Simulation summary

Q: What does r²SCAN+rVV10 give for a-Si₀.₅B₀.₃K₀.₂O₁.₅₅ (remark: a learned potential made the glass)?
A: The density ρ is 2.21 g/cm3.

Task: estimate the r²SCAN+rVV10 result for a-Ta₀.₆₄Mg₀.₃₆O₁.₉₆ (remark: a learned potential made the glass).
Answer: density ρ 6.829 g/cm3, modulus of elasticity 102.660 GPa, average number of nearest neighbors per cation 5.490, mean bond length ⟨d⟩ 1.992 Å and formation energy -3.039 eV/atom

Task: estimate the r²SCAN+rVV10 result for a-Se₀.₄₂Ge₀.₃Si₀.₂₈ (remark: a learned potential made the glass).
Answer: density ρ 4.06 g/cm3